Computed values

crystal & space group & system & theory & remark & energy per atom referenced to the CsCl-type structure [meV atom⁻¹] \\
\hline
NbMo & Imma, No. 74 & - & HSE06 & doubtful: it includes the strain energy of another functional's geometry & 8.07 \\
CsBr & P6$_{3}$/mmc, No. 194 & P63/mmc symmetry prior to optimization & SCAN+rVV10 & - & 47.87 \\
RuSi & F-43m & - & PET-OMat-S (machine-learned potential) & - & 921.7 \\
naquite (FeSi) & - & - & SCAN & doubtful: it includes the strain energy of another functional's geometry & 50.40 \\